| compound | space group | functional | remark | average electron effective mass [m_0] |
|---|---|---|---|---|
| Ca4AsSeSCl | I-4m2 | DFT (PBEsol) | doubtful | 0.39 |
| PbCdSn2Se4 | C2/m | HISS+SOC | - | 0.23 |
| Rb2Li2SeTe | P4mm | mBJ | - | 0.35 |
| KNaLi2Se2 | P4mm | DFT (r2SCAN) | - | 0.30 |